Computed values

| Compound | Space group | Case | Functional | Remark | Vacuum work function [eV] | expt. |
|---|---|---|---|---|---|---|
| Pt2Al3 | P-3m1 | (10-10) surface, 3.6 Å film | DFT (PBEsol) | - | 4.65 | - |
| AlCu | - | (001)-cut slab, around 13 Å in thickness, indices relative to the ordered structure's axes, outermost Cu exchanged for Ag | DFT (PBE) | - | 4.05 | - |
| B20 AlPt(001) | P2_13, #198 | slab thickness = 7.3 Å | DFT (r2SCAN) | - | 4.57 | - |
| barium monosilicide (BaSi) | Cmcm, #63 | (100) surface, slab thickness = 7.4 Å | optB88-vdW | - | 2.12 | - |
| tungsten phosphide (WP) | - | (100)-cut slab, ~8 Å thick, outermost P replaced by N | DFT (PBEsol) | - | 4.81 | - |
| HfZr2N3(001) | Immm, #71 | slab thickness = 9.6 Å | DFT (PBEsol) | - | 2.80 | - |
| L12 Fe3Ga | Pm-3m | (111) surface, 4.2 Å film | DFT-LDA | doubtful | 5.20 | - |
| NbSnSe2Te2 | P2/m | sheet, 1 layer | PBE+D3(BJ) | - | 5.12 | - |
| AuCuSn2 | P-3m1 | (10-10) surface, 14.7 Å film | DFT (PBEsol) | - | 4.33 | - |
| Li2CrF6(100) | P4_2/mnm, #136 | slab thickness = 6.9 Å | DFT (PBEsol) | - | 7.79 | - |
| HfSiC2(11-20) | R3m, #160 | slab thickness = 5.0 Å | DFT (PBE) | - | 3.53 | - |
| Hf2CN(11-20) | R-3m, #166 | slab thickness = 6.4 Å | DFT (PBE) | - | 3.06 | - |
| WMo2 | Fmmm | (001) surface, 13.3 Å film | DFT (PBEsol) | - | 4.62 | - |
| Ti4C3N(11-20) | R-3m, #166 | slab thickness = 7.6 Å | DFT (PBEsol) | - | 3.91 | - |
| PdNiGeSi(010) | Pmn2_1, #31 | slab thickness = 5.5 Å | DFT (PBE) | - | 4.58 | - |
| ZrTiGe2Si2(110) | F222, #22 | slab thickness = 4.4 Å | rev-vdW-DF2 | - | 4.46 | - |
| orthorhombic nickel monosilicide(100) | Pnma, #62 | slab thickness = 7.7 Å | DFT (PBEsol) | - | 4.70 | NiSi (Pnma): work function 4.84 eV |
| PaSO(110) | F-43m, #216 | slab thickness = 10.5 Å | optB86b-vdW | doubtful: the cells may differ in a second way, such as a distortion that only some of them made, so their differences needn't come from the stated change | 3.72 | - |
| potassium (K) | - | (001)-cut slab, ~8 Å thick, outermost K replaced by Pb | DFT (PBEsol) | - | 4.36 | - |
| TaNb3(110) | Fm-3m, #225 | slab thickness = 4.6 Å | DFT (PBEsol) | - | 4.55 | - |
| TiVO4(100) | I-4m2, #119 | slab thickness = 7.5 Å | DFT-LDA | - | 5.00 | - |
| TiNiSi2 | - | (100)-cut slab, around 8 Å in thickness, indices relative to the ordered structure's axes, outermost Ti exchanged for Ta | DFT-LDA | - | 4.55 | - |
| CoNiSi4(001) | C2/m, #12 | slab thickness = 12.9 Å | DFT (PBE) | - | 4.99 | - |
| Sn3SiGeC3 | P3m1, #156 | nanosheet, 2 layers thick | revPBE | doubtful | 3.98 | - |